First-principles data

1. Sr-substituted Zn<sub>0.67</sub>Mg<sub>0.33</sub>O in the rocksalt structure (Sr cation-site fraction 8.33%), stress-free, one quasi-random Zn28Mg16Sr4O48 cell: HSE06 on r2SCAN+rVV10 geometries (remark: the same calculation in r2SCAN+rVV10 missed its lab check) energy difference from the wurtzite phase, E − E<sub>wurtzite</sub> 129.8 meV per formula unit
2. rock salt Ga0.75Sc0.25N with Gd on 12.5% of the cation sites, stress-free, one quasi-random Ga30Sc12Gd6N48 cell: DFT-PBEsol (remark: the same calculation in r2SCAN+rVV10 missed its lab check) energy difference from the wurtzite phase, E − E<sub>wurtzite</sub> 339.0 meV per formula unit
3. planar-constrained hexagonal h-Al<sub>0.67</sub>Sc<sub>0.33</sub>N with 8.33% of the cations replaced by Mg and 8.33% by Ti, stress-free, one quasi-random Al24Sc16Ti4Mg4N48 cell: HSE06 on r2SCAN+rVV10 geometries (remark: not checked against measurements) energy difference from the wurtzite phase, E − E<sub>wurtzite</sub> 18.5 meV per formula unit
4. planar-constrained hexagonal h-GaN with 4.17% of the cations replaced by Mg and 4.17% by Si, stress-free, one quasi-random Ga44Mg2Si2N48 cell: r2SCAN+rVV10 (remark: not checked against measurements) energy difference from the wurtzite phase, E − E<sub>wurtzite</sub> 475.2 meV per formula unit
5. Ga-substituted AlN in the rocksalt structure (Ga cation-site fraction 50%), stress-free, one quasi-random Al24Ga24N48 cell: r2SCAN+rVV10 (remark: this method missed its lab check) energy difference from the wurtzite phase, E − E<sub>wurtzite</sub> 642.7 meV per formula unit
6. Si-doped layered hexagonal GaN with charge-compensating cation vacancies (Si on 12.5%, vacancies on 4.17% of cation sites), layers held flat, stress-free, one quasi-random Ga40Si6N48 cell: DFT (LDA) (remark: not checked against measurements) energy difference from the wurtzite phase, E − E<sub>wurtzite</sub> 422.7 meV per formula unit
7. sphalerite-structure AlN:B (25 at.% of cations), stress-free, one quasi-random Al36B12N48 cell: r2SCAN+rVV10 (remark: not checked against measurements) energy difference from the wurtzite phase, E − E<sub>wurtzite</sub> 108.0 meV per formula unit
8. h-BN-like Ga<sub>0.75</sub>Sc<sub>0.25</sub>N with 12.5% La substitution on the cation sublattice, layers constrained to be planar, stress-free, one quasi-random Ga30Sc12La6N48 cell: r2SCAN+rVV10 (remark: not checked against measurements) energy difference from the wurtzite phase, E − E<sub>wurtzite</sub> 231.6 meV per formula unit
9. B-substituted AlN in the rocksalt structure (B cation-site fraction 8.33%), stress-free, one quasi-random Al44B4N48 cell: DFT (LDA) (remark: the same calculation in r2SCAN+rVV10 missed its lab check) energy difference from the wurtzite phase, E − E<sub>wurtzite</sub> 283.6 meV per formula unit
10. Sc-substituted GaN in the rocksalt structure (Sc cation-site fraction 12.5%), stress-free, one quasi-random Ga42Sc6N48 cell: r2SCAN+rVV10 (remark: this method missed its lab check) energy difference from the wurtzite phase, E − E<sub>wurtzite</sub> 665.1 meV per formula unit
11. sphalerite-structure AlN:Y (33.3 at.% of cations), stress-free, one quasi-random Al32Y16N48 cell: HSE06 on r2SCAN+rVV10 geometries (remark: not checked against measurements) energy difference from the wurtzite phase, E − E<sub>wurtzite</sub> 104.0 meV per formula unit
12. sphalerite-structure AlN:Dy (4.17 at.% of cations), stress-free, one quasi-random Al46Dy2N48 cell: DFT-PBEsol (remark: not checked against measurements) energy difference from the wurtzite phase, E − E<sub>wurtzite</sub> 50.9 meV per formula unit
13. layered hexagonal (held flat) AlN with Mg on 4.17% of the cation sites and Sn on 4.17% of the cation sites, stress-free, one quasi-random Al44Mg2Sn2N48 cell: HSE06 on r2SCAN+rVV10 geometries (remark: not checked against measurements) energy difference from the wurtzite phase, E − E<sub>wurtzite</sub> 222.4 meV per formula unit
14. rs-GaN with 4.17 cation% Ca and 4.17 cation% Ti, stress-free, one quasi-random Ga44Ca2Ti2N48 cell: DFT (LDA) (remark: the same calculation in r2SCAN+rVV10 missed its lab check) energy difference from the wurtzite phase, E − E<sub>wurtzite</sub> 732.9 meV per formula unit
15. sphalerite-structure AlN:Er (50 at.% of cations), stress-free, one quasi-random Al24Er24N48 cell: DFT (LDA) (remark: not checked against measurements) energy difference from the wurtzite phase, E − E<sub>wurtzite</sub> 149.3 meV per formula unit
16. rs-AlN with 8.33 cation% Ca and 8.33 cation% Si, stress-free, one quasi-random Al40Ca4Si4N48 cell: DFT (r2SCAN) (remark: the same calculation in r2SCAN+rVV10 missed its lab check) energy difference from the wurtzite phase, E − E<sub>wurtzite</sub> 388.0 meV per formula unit